Computed values

HfW2TiO8 (Cmm2), neutral Hf_W defect (site 2 of 2), 24-atom simulation cell / DFT (r2SCAN) / near-Fermi-level density of states (DOS, window half-width ≈ 0.4 eV) 0.324 states/eV per atom
Ti2WMoSe8 (Imm2), Cd substituting for Ti, 1 in 4 / r2SCAN+D3(BJ) / near-Fermi-level density of states (DOS, window half-width ≈ 0.4 eV) 0.249 states/eV per atom
Mg2La3Ag (C2/m), Y_La defect (next to 4 Ag, 6 La and 4 Mg), substitution level 1/12 / HISS / near-Fermi-level density of states (DOS, window half-width ≈ 0.4 eV) 0.795 states/eV per atom
PtIn6 (P4/mmm), neutral Pt vacancy, 28-atom cell / DFT (r2SCAN) / near-Fermi-level density of states (DOS, window half-width ≈ 0.4 eV) 0.445 states/eV per atom
Y2Pt3AuGa4 (P-4m2), neutral Va_Pt defect (5-fold site), 30-atom simulation cell / DFT (PBEsol) / near-Fermi-level density of states (DOS, window half-width ≈ 0.4 eV) 0.551 states/eV per atom
Pt2NiGa (P4/mmm), Al substituting for Ga, 1 in 8 / optB86b-vdW / near-Fermi-level density of states (DOS, window half-width ≈ 0.4 eV) 0.785 states/eV per atom / spin polarization near the Fermi level -13.33 % / maximum spin magnetic moment on a single atom 0.354 Bohr magnetons
BaZn2Al (R3m), neutral Va_Ba defect, 32-atom simulation cell / mTASK / near-Fermi-level density of states (DOS, window half-width ≈ 0.4 eV) 0.401 states/eV per atom
ZrTiTe4 (P2/m), Bi_Zr defect, substitution level 1/4 / r2SCAN+rVV10+SOC / near-Fermi-level density of states (DOS, window half-width ≈ 0.4 eV) 0.302 states/eV per atom
Sr2Zn5Ge3 (Cmm2), Al_Zn defect (next to 1 Ge and 4 Zn), substitution level 1/15 / r2SCAN+SOC / near-Fermi-level density of states (DOS, window half-width ≈ 0.4 eV) 0.220 states/eV per atom
CaRuPtSi2 (I-4m2), Ge_Si defect, substitution level 1/10 / optB88-vdW / near-Fermi-level density of states (DOS, window half-width ≈ 0.4 eV) 0.343 states/eV per atom
A15 Nb3Pt (Pm-3n), Rh_Pt defect, substitution level 1/8 / HISS / near-Fermi-level density of states (DOS, window half-width ≈ 0.4 eV) 0.797 states/eV per atom
Hf2ZrC2N (P3m1) / hybrid DFT (HSE06) / near-Fermi-level density of states (DOS, window half-width ≈ 0.4 eV) 0.139 states/eV per atom
Sc6GeSe2S3 (C2/m) / rev-vdW-DF2 / near-Fermi-level density of states (DOS, window half-width ≈ 0.4 eV) 0.464 states/eV per atom
Ta2Sn2S7Se (P3m1), As_S defect (site 1 of 7), substitution level 1/28 / optPBE-vdW / near-Fermi-level density of states (DOS, window half-width ≈ 0.4 eV) 0.351 states/eV per atom
Sc2PdGa3 (P63/mmc), neutral H interstitial, 36-atom cell / hybrid DFT (HSE06) / near-Fermi-level density of states (DOS, window half-width ≈ 0.4 eV) 0.553 states/eV per atom
Ca4Al3Si (Pmm2), Zn_Si defect, substitution level 1/4 / DFT (PBEsol) / near-Fermi-level density of states (DOS, window half-width ≈ 0.4 eV) 0.606 states/eV per atom